First-principles data

tetragonal WO3 (P4/ncc), under uniaxial strain of -1.5% in the [001] direction by DFT-PBEsol => uniaxial tensile stress (negative in compression) -3.393 GPa
Ru2Ni3Al3Si2 (Amm2), +3% isotropic strain within the (001) plane by r2SCAN+rVV10+SOC => mean atomic volume 12.3 Å^3/atom